First-principles data

10-atom ruthenium nanoislands of triangular shape supported on the (0001)-oriented surface of Ru (space group No. 194) (unreconstructed, one layer high on the crystal's own sites, 6×6 cell, one bounded by A steps (square microfacets) and one by B steps (triangular microfacets)) was studied in RPBE on rescaled PBEsol geometries (remark: not checked against measurements; includes the corners and the periodic images), where its energy of the A-step island minus the B-step island's equals 1215 meV and its energy of the A-step island minus the B-step island's (per atomic spacing of perimeter) equals 90.6 meV.